Crystal & Symmetry & System & Theory & Remark & Result & measured \\
\hline
Zr2V3Si4 & Pnma & (021) surface plane & r²SCAN & - & work function 4.21 eV & - \\
Zr5AlSb3 & P63/mcm & (11-20) surface & r²SCAN & - & work function 3.74 eV & - \\
zinc-blende InP & F-43m & wavelength: 1550 & HSE06 with independent particles, at long wavelengths & - & long-wave refractive index by independent particles on HSE06's bands 2.89; long-wave birefringence by independent particles on HSE06's bands 0.000 & refractive index 3.549 (at 619.9 nm, spectroscopic ellipsometry) \\
ordered Mg0.25Zn0.75Se & I-42m & neutral vacant Zn site (Va_Zn), Zn-rich limit & r²SCAN & - & formation energy 4.02 eV & - \\
Nb2RuB2 & P4/mnc & (101) surface plane & r²SCAN & - & adsorption energy of whole H2O in r2SCAN -1.00 eV & - \\
Ca16HfV15O48 & P-1 & - & r2SCAN+U & - & bulk modulus 185 GPa & - \\
Pd6Si & Cmcm & (100) surface & r²SCAN & - & work function 4.52 eV & - \\
SrMg2In2 & I4/mmm & - & r2SCAN+rVV10 & - & net magnetic moment 0.00 μB per atom & - \\
Nb3GaC2 & P63/mmc & (10-10) surface plane & r²SCAN & - & work function 3.93 eV & - \\
Zn6VO4(PO4)3 & P1 & - & PBE0 & - & volume 13.5 Å³ per atom & - \\
ZrVSi & P4/nmm & (111) surface plane & r²SCAN & - & work function 4.29 eV & - \\
Nb3Co4B7 & Cmcm & - & r²SCAN & - & shear modulus 189 GPa; Young's modulus 467 GPa & - \\
Zn2Sn2Sb3P & C2 & - & a search for surface states (r2SCAN) & may differ on a face or cut of like energy; a learned potential puts a cut that couldn't be used 0.09 J/m² lower; a narrow gap among heavy atoms, without spin-orbit coupling & calculated reach of empty surface states into the gap 0.00 eV; calculated reach of filled surface states into the gap 0.00 eV; calculated part of the gap that surface states fill 0.00 eV & - \\
LaSeS & P21/c & - & r²SCAN & - & formation energy -2.10 eV per atom & - \\
Ba2MgB6O12 & R-3 & - & r²SCAN & - & bulk modulus 68 GPa & - \\
Zn8AsP7Se8S16 & Cm & - & G0W0 with spin-orbit coupling & - & calculated band gap 2.91 eV & - \\
LiDy2Ir2 & Immm & (011) surface plane & r²SCAN & - & work function 3.36 eV & - \\
ZnBeO2 & I-42d & - & r²SCAN & - & volume 9.0 Å³ per atom & - \\
CeCo3Ga2 & P-62m & - & r²SCAN & - & formation energy -0.30 eV per atom & - \\
KLiZnTe2 & I-4m2 & - & HSE06 & - & calculated band gap 2.39 eV & - \\
HfCr47C48 & P-62m & - & r²SCAN & - & formation energy 0.10 eV per atom & - \\
HfZrO4 & P-4m2 & - & r²SCAN & - & volume 11.2 Å³ per atom & - \\
black ZnP2 & - & Mo-on-P substitution (Mo_P) & the study of a defect (r2SCAN, against HSE06's band edges) & - & defect's formation energy in mid-gap, under the growth that favours it 4.15 eV & - \\
Ba4Cu2Sc2O9 & Fmmm & (001) surface plane & r²SCAN & may be polar & surface energy 0.98 J/m² & - \\
TiVO4 & Pc & - & r2SCAN+U+rVV10 & - & net magnetic moment 0.17 μB per atom & - \\
BiGaO3 & R3c & - & r²SCAN & - & electronic permittivity by r2SCAN 5.54 & - \\
MgZn2Se3 & Cc & - & r²SCAN & - & net magnetic moment 0.00 μB per atom & - \\
chalcopyrite CdSnP2 & I-42d & (111) surface & r2SCAN+rVV10 & may be polar & surface energy 0.93 J/m² & - \\
Sc16PdCu32Ga15 & Im-3m & - & r²SCAN & - & volume 14.4 Å³ per atom & - \\
CeCoSb2 & P4/nmm & - & r²SCAN & - & shear modulus 44 GPa; Young's modulus 102 GPa & - \\
AgBi5Nb4O18 & Cm & - & r²SCAN & - & net magnetic moment 0.00 μB per atom & - \\
Ba2YbTaO6 & Fm-3m & (210) surface & r²SCAN & - & surface energy 1.33 J/m² & - \\